DFT results

Ta<sub>2</sub>CuAl<sub>3</sub> (R-3m, No. 166) by MACE-MPA-0 (machine-learned potential) → second-order elastic constant C<sub>44</sub> 95.95 GPa, ν (Hill average) 0.261, polycrystalline longitudinal sound velocity 5.809 km/s, aggregate shear-wave velocity V<sub>S</sub> 3.302 km/s, Debye temperature from elastic constants 443.1 K
La<sub>2</sub>AgIn<sub>3</sub> (Cm, No. 8) by PBEsol → formation energy per atom -0.52 eV atom⁻¹